Simulation summary

crystal, space group, system, theory, remark, result
VN, #187, Sc-on-vanadium substitution (Sc_V), optB86b-vdW on r²SCAN geometries, not checked against measurements, heat of solution of scandium (references: bulk Sc and bulk V) 1.03 eV
additional rhodium atom in the amorphous AlN matrix, -, "charge +1, Fermi level at mid-gap, mean over cells' lowest sites", PBEsol on r²SCAN geometries, not checked against measurements; a learned potential made the glass; the glass settled further in some cells, dissolution energy relative to bulk Rh 1.85 eV; solution energy relative to a free Rh atom -4.82 eV